First-principles data

LDA gives Te_{S} (site 2 of 3) in Cu2ZnSnS3Se (P1, No. 1) (1 in 12) (remark: doubtful: it includes the strain energy of another functional's geometry) an energy of substitution of 1.1 eV.